Computed values

With PBEsol + dilute-defect thermodynamics, we obtain for pentamolybdenum trisilicide (I4/mcm, #140) (Si-rich by 0.2 at.%) (remark: the same calculation in r2SCAN missed its lab check on diffusion in compounds) an effective activation energy at 300 °C of diffusion by the Mo interstitial, formation plus migration (in the basal plane) of 7.35 eV and an effective activation energy at 300 °C of diffusion by the Si interstitial, formation plus migration (in the basal plane) of 5.22 eV.